Calculated properties

hexagonal ScRe<sub>6</sub>Sn<sub>6</sub> (P6/mmm, hexagonal), at the lattice parameters of ScMn<sub>6</sub>Sn<sub>6</sub> by PBE => mean distance to the nearest neighbour 2.757 Å, mean distance from the Re site to its 10 nearest neighbours 2.739 Å
monoclinic ordered SnS<sub>0.25</sub>Se<sub>0.75</sub> (Pm, monoclinic), at the lattice parameters of Ge<sub>4</sub>SSe<sub>3</sub> by rVV10 => mean distance to the nearest neighbour 2.715 Å, mean distance from the Sn site to its 3 nearest neighbours 2.736 Å